Simulation summary

According to r²SCAN, the (001) surface of BaLaMgSbO6 (Pc) has a surface energy per unit area of 1.28 J/m². According to r²SCAN, the (001) surface of α-RhBi2 has a surface energy per unit area of 0.76 J/m².